{"formula": "C (carbon)", "sg": "Fd-3m, cubic", "case": "under a constant hydrostatic pressure of 4 GPa, in shear on (111) along [11-2], other stresses relaxed, stress and strain counted from the hydrostatic state", "xc": "r2SCAN", "d_min(C–C) at peak stress (neighbor pairs of the unstrained lattice) [Å]": 1.49, "length of the longest original C–C bond at the stress maximum [Å]": 1.68}